Computed values

Q: What does r2SCAN+rVV10 give for trigonal lanthanum palladium iodide La6PdI10 (P-3m1)?
A: The formation energy per atom is -1.5 eV/atom.

Q: What does r2SCAN+rVV10 give for tetragonal Zn2SiS4 (I-4)?
A: The mean atomic volume is 20 Å3/atom.